Q: What does DFT-r2SCAN give for tetragonal TlBaAg₂Te₄ (thallium barium silver telluride) (I4mm)?
A: The bulk elastic modulus is 33 GPa.

Task: estimate the DFT-r2SCAN result for a (101̄)-oriented surface of monoclinic Sc₅S₆ (scandium sulfide) (C2/m).
Answer: workfunction 3.19 eV

Q: What does r²SCAN+U, without spin-orbit coupling, over all directions give for rock-salt NiO?
A: The electron band mass is 1.17 m_0.

Q: What does RPA, on RPBE's structures give for a triclinic Ag₃TeS(010) slab (P1̄) (remark: relaxed again into space group C2/m, with a volume 30% larger than its try's)?
A: The RPA adsorption energy of OH is 1.69 eV.

Q: What does DFT-HSE06 give for monoclinic AlNbO₄ (aluminum niobium oxide) (Cm)?
A: The heat of formation is -2.80 eV atom⁻¹.

Q: What does HSEsol give for Ga7Al8SiSb16 (P1)?
A: The calculated energy gap is 0.00 eV.

Task: estimate the DFT-r2SCAN result for the (01-1) surface of Cu2InAlSe2S2 (P1).
Answer: surface energy 0.49 J m-2

Q: What does r²SCANh give for tetragonal La₅AgS₈ (lanthanum silver sulfide) (I4̄)?
A: The calculated energy gap is 2.49 eV.

Q: What does r²SCAN+rVV10 give for Mg5CdS6 (C2/m)?
A: The shear elastic modulus is 54 GPa and the Young's modulus is 133 GPa.

Task: estimate the HSE06+D3 result for AgInTeSe (I212121).
Answer: heat of formation -0.38 eV atom⁻¹

Task: estimate the DFT-r2SCAN result for the (001) surface of Zr2CuSb3 (P-4m2).
Answer: surface energy 0.68 J m-2

Q: What does r²SCAN+rVV10 give for SrGa2Te2Se2 (Cccm)?
A: The mean atomic volume is 29.9 Å³/atom.